DFT results

MgCu₂ [P6₃/mmc] | GAM | density of states within about 0.4 eV of the Fermi level: 0.359 states/eV per atom
LiSnBr₃ [R3c], (11-20)-oriented surface, film thickness 14.4 Å | HISS | ionization potential: 7.15 eV
Sr2In3Bi2 [C2/m], (110) surface, 9.5 Å film | optB88-vdW (remark: doubtful: it includes the strain energy of another functional's geometry) | surface energy: 0.48 J/m²
Zn₂SbNi₃O₈ [R-3m], substitutional Ga on the Zn site, on 1 of 4 sublattice sites | HSE06 hybrid DFT (remark: not the ground state; doubtful: it includes the strain energy of another functional's geometry) | substitution energy: -1.83 eV